Computed values

crystal  symmetry  method  450 nm reflectance [%]  550 nm reflectance [%]  633 nm reflectance [%]  650 nm reflectance [%]
LaSc₄Zn₅  P4/mmm, no. 123  r²SCAN  53  52  51  52